[HSE06 hybrid DFT] TiAuGa in F-43m, #216: calculated smallest valence-to-conduction band separation at the same k-point = 1.37 eV
[r2SCAN, for the best-conducting or the mean polarisation] BiGa2O4 in I41/amd: lowest plasmon energy (best-conducting or mean polarization) = 2.12 eV
[r2SCAN, at 300 K with vibrations] YCoC2 in Amm2: vibrationally corrected r²SCAN volume at 300 K = 12.06 A^3/atom
[HSE06+D3] zinc(II) iodide in Ibam, #72: calculated band gap = 3.46 eV; vs experiment: ZnI2 (I41/acd): band gap = 4.75 eV